Simulation summary

When Cd1 S2 Zn1 (11-20) (P3m1, no. 156) (7.9 Å thick film) is calculated with PBEsol, the surface energy γ is 0.37 J/m^2. We ran PET-OMat-S (machine-learned potential) on Pb3 S5 Sn2 (010) (C2/m, no. 12) (6.3 Å thick film) and found that its surface energy γ is 0.46 J/m^2. We ran LDA on Cd1 Pb1 Pt1 (100) (P4/nmm, no. 129) (14.2 Å thick film) (remark: doubtful: it includes the strain energy of another functional's geometry) and found that its surface energy γ is 0.78 J/m^2. We ran PET-OMat-S (machine-learned potential) on Al2 Ga1 In1 P4 (010) (Cm, no. 8) (5.9 Å thick film) and found that its surface energy γ is 0.79 J/m^2. When Br2 Cs1 Li1 (100) (P4/nmm, no. 129) (13.1 Å thick film) is calculated with PET-MAD-S 1.6 (machine-learned potential), the surface energy γ is 0.19 J/m^2. We ran PET-OMAD-S (machine-learned potential) on the (10-10) surface of ZrN (P63/mmc) (8.2 Å film) and found that its surface energy γ is 1.72 J/m^2. When N2 O1 Ti2 (110) (Cmc21, no. 36) (20.5 Å thick film) is calculated with PBE (remark: doubtful: it includes the strain energy of another functional's geometry), the surface energy γ is 1.13 J/m^2. When Hf1 O4 Sn1 (110) (I41md, no. 109) (7.3 Å thick film) is calculated with PBE, the surface energy γ is 1.19 J/m^2. When CrB-type ZrNi (010) (14.8 Å thick film) is calculated with PET-OMAD-S (machine-learned potential), the surface energy γ is 1.44 J/m^2. When the (11-20) surface of CdZnTe2 (R3m) (6.8 Å film) is calculated with PW91 (remark: doubtful: it includes the strain energy of another functional's geometry), the surface energy γ is 0.22 J/m^2. When Mo1 Nb2 W2 (100) (C2/m, no. 12) (6.5 Å thick film) is calculated with LDA, the surface energy γ is 3.27 J/m^2. When Al1 Si2 Sn1 Y2 (010) (C2/m, no. 12) (8.3 Å thick film) is calculated with PBE (remark: doubtful: it includes the strain energy of another functional's geometry), the surface energy γ is 0.86 J/m^2. We ran MACE-MPA-0 (machine-learned potential) on Bi1 Sb1 Te3 (100) (Immm, no. 71) (6.8 Å thick film) and found that its surface energy γ is 0.24 J/m^2. We ran AM05 on zinc-blende BP (110) (11.2 Å thick film) (remark: doubtful: it includes the strain energy of another functional's geometry) and found that its surface energy γ is 2.20 J/m^2. We ran EAM (force field) on 2H-Au (10-10) (5.0 Å thick film) and found that its surface energy γ is 1.21 J/m^2. In experiments on Au (fcc, Fm-3m), the mean surface energy is 1.4 J/m² (solid surface tension). We ran PBE on the (10-10) surface of HfNbAlC (P-3m1) (8.3 Å film) and found that its surface energy γ is 2.53 J/m^2.